Bi2PS2 (C2/m); HSE; calculated bandgap 0.64 eV
B1 GaN; N12; calculated bandgap 0.83 eV; vs measured: GaN (P63mc): band gap 3.39 eV (bulk)
Ag3Ru4 (R-3m), -1% biaxial strain in the (0001) plane; r²SCAN; cell length a 2.718 angstrom; unit cell dimension c 49.16 angstrom; calculated density 11.53 g/cm3; average nearest-neighbor distance 2.619 angstrom; smallest first-neighbour distance of ruthenium 2.546 angstrom; longest Ru–X distance (X = first-shell neighbor) 2.923 angstrom
monoclinic SiMnSe4 (C2/m); optPBE-vdW; average volume per atom 22.3 A^3/atom
tetragonal Zr2CoPtCu2Ga2 (P-4m2); r²SCAN; ΔE_f -0.49 eV per atom
Mg4Ir3RhPt4Zn4 (P-43m); GGA-PBEsol; DOS near E_F (about ±0.4 eV) 0.316 states/eV per atom
tetragonal Mn2Pt3Al (P4mm); mBEEF; total magnetic moment per atom 1.34 Bohr magnetons per atom
Ti2InN MAX phase; WC; DOS near E_F (about ±0.2 eV) 0.560 states/eV per atom
orthorhombic Mg3MoN3 (Cmcm), (001) biaxial strain, ε = +1.6%; r²SCAN; longest Mg–X distance (X = first-shell neighbor) 2.327 angstrom; strain perpendicular to the (001) plane -1.211 %
FeIr2Co (Pmmn), +2% biaxial strain in the (001) plane; GGA-PBEsol; average volume per atom 12.5 A^3/atom
tetragonal CaAuAg3 (I4mm); r²SCAN; DOS near E_F (about ±0.2 eV) 0.376 states/eV per atom
trigonal AsTe2 (P-3m1); AM05; calculated bandgap 0.00 eV